Fe5Ga [Cmmm], (100) surface plane, slab thickness = 3.9 Å
functional: r2SCAN+SOC
density of states within about 0.2 eV of the Fermi energy: 0.703 states/eV per atom
largest atomic spin magnetic moment: 2.983 Bohr magnetons
largest magnitude of the atomic orbital moment μL: 0.056 Bohr magnetons

AgAl8Ni6Pt [Cmmm], neutral vacancy on the nickel sublattice (site 3 of 3), 32-atom host supercell
functional: HSE06 hybrid DFT
density of states within about 0.4 eV of the Fermi energy: 0.275 states/eV per atom

Ru3CoRh2Al6 [Cmmm]
functional: DFT (PBEsol)
remark: doubtful: it relaxed to a cell whose proportions differ from the given one's by over 8%
density of states within about 0.4 eV of the Fermi energy: 0.511 states/eV per atom
GH: 118.4 GPa
Young's modulus E in the Hill approximation: 299.2 GPa
maximum phonon frequency at Γ (simulation cell): 385.2 1/cm
excess enthalpy over a mechanical mixture of P4/mmm RuCoAl2 and P4/mmm RuRhAl2: 7.414 meV atom⁻¹
Poisson's ratio (Hill): 0.264

AgGa2Pd2Sc [P-3m1], (11-20) surface plane, slab thickness = 8.8 Å
functional: HSE06 hybrid DFT
calculated band gap: 0.0 eV